Simulation summary

Formula & Space group & Case & Functional & Result \\
\hline
CuNi3In4 & Im-3m & - & r²SCAN+rVV10 & average volume per atom 15 Å³/atom \\
NiCN2 & P-6m2 & at 8 GPa & r²SCAN & calculated energy band gap 1.0 eV \\
Pt2AgGa & P4/mmm & - & PET-OMAD-S (machine-learned potential) & average volume per atom 15 Å³/atom \\
PbGe2 & I41/amd & fixed SnGe2 cell & vdW-DF-C09 & density of states N(E) averaged over approximately EF ± 0.2 eV 0.136 states/eV per atom \\
YRh2B2C & I4/mmm & - & r²SCAN-L & E_form -0.6 eV per atom \\
Ga3BAs4 & R3m & - & PET-OMat-S (machine-learned potential) & average volume per atom 21 Å³/atom \\
LuCuSi & P63/mmc & - & r²SCAN & density of states N(E) averaged over approximately EF ± 0.2 eV 0.344 states/eV per atom \\
CaCu2Sn & P4/mmm & - & PET-OMat-S (machine-learned potential) & E_form -0.1 eV per atom \\